DFT results

formula & symmetry & method & result \\
\hline
Sn6As2PSe6 & C2/m, no. 12 & rev-vdW-DF2 & average distance between P and its 6 nearest neighbours 2.804 Å; average distance between As and its 6 nearest neighbours 2.856 Å \\
Ga2AlAs2P & F222, no. 22 & PBEsol & average distance between P and its 6 nearest neighbours 2.623 Å \\
Al4Ga2PN5 & C2, no. 5 & r2SCAN & average distance between P and its 6 nearest neighbours 2.341 Å; average distance between N and its 6 nearest neighbours 2.131 Å \\
Sn4BiAsP & P21/m, no. 11 & PBEsol & average distance between P and its 6 nearest neighbours 2.795 Å; average distance between As and its 6 nearest neighbours 2.867 Å \\